Simulation summary

Zr₄Hf₃N₇ (#146), point defect S_N (site 2 of 3), 1 in 14 / GGA-PBEsol / density of states within about 0.4 eV of the Fermi level 0.337 states/eV per atom
Ag₄PdSr (#216) / SOGGA / density of states within about 0.4 eV of the Fermi level 0.306 states/eV per atom
NpP (Fm-3m), Se substituting for P, 25% Se / BEEF-vdW / density of states within about 0.4 eV of the Fermi level 2.517 states/eV per atom / spin polarisation near the Fermi level 87.70 % / net spin moment of the cell 15.94 μB / largest spin moment on one atom 3.800 μB
Ag₂CaGeSi (#107), neutral point defect V_Si, 25-atom cell / r²SCAN / density of states within about 0.4 eV of the Fermi level 0.334 states/eV per atom
Ag₆Ca₅Sr (#10), neutral point defect V_Ag (next to 6 Ag, 6 Ca and 2 Sr), 24-atom cell / HSE12s / density of states within about 0.4 eV of the Fermi level 0.601 states/eV per atom
Ni₇Pd (#166), point defect Cu_Ni (site 3 of 4), 14.3% Cu / r²SCAN / density of states within about 0.4 eV of the Fermi level 1.109 states/eV per atom / spin polarisation near the Fermi level -71.07 % / net spin moment of the cell 4.385 μB / largest spin moment on one atom 0.798 μB
Cu₂CdO₃ (#59) / OFR2 / density of states within about 0.4 eV of the Fermi level 0.293 states/eV per atom
AlZr₄C₃ (#194) / OFR2 / density of states within about 0.4 eV of the Fermi level 0.256 states/eV per atom
Mg4In3 (P63/m), Pb substituting for Mg (next to 9 In and 3 Mg), 1 in 16 / GGA-PBEsol / density of states within about 0.4 eV of the Fermi level 0.440 states/eV per atom
Nb₄Ba₃KO₁₂ (#123), point defect Cl_O (site 3 of 3), 1 in 24 / HSE03 / density of states within about 0.4 eV of the Fermi level 0.222 states/eV per atom
rock-salt ScS, point defect Hf_Sc, 1 in 16 / r²SCAN / density of states within about 0.4 eV of the Fermi level 0.542 states/eV per atom
ordered AlP₀.₅As₀.₅ (#166), point defect Sb_As, 12.5% Sb / r2SCAN+SOC / density of states within about 0.4 eV of the Fermi level 0.276 states/eV per atom